When the initial uptake of HfCl4 after the inhibitor acetic acid (100 Pa; a full layer wherever it stays) on uncovered Cu(111) compared with OH/NH-terminated β-Si₃N₄(0001) (6.0 and 6.0 per nm² respectively) (at 10 Pa precursor) is calculated with transition-state theory on rev-vdW-DF2//r2SCAN+rVV10 (no better than guessing on published processes) (remark: this method missed its lab check on sticking probabilities; first steps on ideal surfaces, not a film's selectivity; the limits are for a further step that takes 1 s or no time; the slab has a lower form; this approach missed its lab check on selectivity; uptake on Cu(111) is rough; uptake on hydroxylated Si3N4 may be too low), the lower bound on log10 of the Cu(111):hydroxylated Si₃N₄ uptake-rate ratio at 150 °C is -0.2, the lower bound on log10 of the Cu(111):hydroxylated Si₃N₄ uptake-rate ratio at 350 °C is -3.3, the upper-bound estimate of the decadic logarithm of the uptake-rate ratio of Cu(111) to hydroxylated Si₃N₄ at 150 °C is 9.0 and the upper-bound estimate of the decadic logarithm of the uptake-rate ratio of Cu(111) to hydroxylated Si₃N₄ at 350 °C is 7.7.